Calculated properties

MoCl₄ + I⁺ + 2e⁻ channel in the electron ionization of gas-phase MoCl₄I by r²SCAN-D4//ωB97X-D3(BJ) (remark: not checked against measurements; includes a large, rough spin-orbit shift) -> thermodynamic threshold (T = 0 K) 11.22 eV
gas-phase ion-pair formation e⁻ + BiPh → Bi⁺ + Ph⁻ + e⁻ by PBE0-D3(BJ)//ωB97X-D3(BJ) (remark: not checked against measurements; an atom's spin-orbit lowering may be too small) -> thermodynamic threshold (T = 0 K) 8.73 eV
the gas-phase dissociative electron attachment e⁻ + Rh(OH)3 → Rh(OH)2⁻ + OH by ωB97M-V//ωB97X-D3(BJ) (remark: not checked against measurements) -> thermodynamic threshold (T = 0 K) 0.60 eV
the gas-phase dissociative ionization e⁻ + NiF2 → NiF⁺ + F + 2 e⁻ by PBE0-D3(BJ)//ωB97X-D3(BJ) (remark: not checked against measurements) -> thermodynamic threshold (T = 0 K) 14.19 eV
dissociative attachment process e + RuF(CO)₂ → F⁻ + Ru(CO)₂ in the gas phase by B2GP-PLYP-D3(BJ)//ωB97X-D3(BJ) (remark: not checked against measurements) -> thermodynamic threshold (T = 0 K) 1.22 eV
gas-phase dissociative ionization e⁻ + TiF2(NMe2) → TiF(NMe2) + F⁺ + 2 e⁻ by r²SCAN-D4//ωB97X-D3(BJ) (remark: not checked against measurements) -> thermodynamic threshold (T = 0 K) 24.14 eV
the gas-phase dissociative electron attachment e⁻ + AlCl(NH2) → AlCl + NH2⁻ by B2GP-PLYP-D3(BJ)//ωB97X-D3(BJ) (remark: not checked against measurements) -> thermodynamic threshold (T = 0 K) 1.85 eV
gas-phase ion-pair formation e⁻ + B(allyl)Cl2 → B(allyl)Cl⁺ + Cl⁻ + e⁻ by ωB97M-V//ωB97X-D3(BJ) (remark: not checked against measurements) -> thermodynamic threshold (T = 0 K) 8.10 eV